Computed values

[DD-r²SCANH] KCuO [I4/mmm]: calculated smallest direct gap = 3.984 eV
[HSE12s] Pt4Zn6LiAu [I4/mmm]: density of states within about 0.4 eV of the Fermi level = 0.192 states/eV per atom
[optB88-vdW] Au2SnIn [Fm-3m]: volume = 22.2 Å³/atom
[PET-OMat-S (machine-learned potential)] NbVCN [P-6m2]: volume = 10.4 Å³/atom
[HISS] IrCoAl2 [Fm-3m]: calculated band gap = 0.00 eV
[BLYP] HfZr2Pd [P4/mmm]: density of states within about 0.2 eV of the Fermi level = 0.962 states/eV per atom
[r2SCAN] ordered Mg0.8Zn0.2S0.6Se0.4 [R3m]: lowest optical phonon at the zone centre (negative if imaginary) = 37.60 cm⁻¹
[HSE06] NaLiZnTe2 [P3m1]: calculated smallest direct gap = 1.789 eV
[rVV10] Ti3Co2Cu [P4/mmm]: net magnetic moment = 0.23 μB/atom
[PET-MAD-S 1.6 (machine-learned potential)] CdBe4Te5 [I-4m2] (remark: without LO-TO splitting): highest zone-center phonon frequency = 495 cm-1
[OFR2] MoAlN2 [P3m1]: density of states within about 0.2 eV of the Fermi level = 0.742 states/eV per atom, mean Fermi velocity = 2.332 10⁵ m/s
[HISS] Mg2YBiO6 [R3] (remark: doubtful): hole mass (harmonic mean over directions) = 2.055 m_e
[evGW@r²SCAN] ordered Mg0.25Zn0.75Se0.5Te0.5 [P3m1]: calculated band gap = 2.29 eV
[PBEsol] InGaZnO4 (IGZO) [R3m], uniaxial strain ε = +1% along [0001]: energy relative to the unstrained cell = 0.650 meV/atom, uniaxial stress, positive in tension = 1.797 GPa
[r2SCAN] CuZnGaSe3 [Cm]: volume = 22.2 Å³/atom
[r2SCAN] ordered In0.2Ga0.8Sb [Imm2]: volume = 30.0 Å³/atom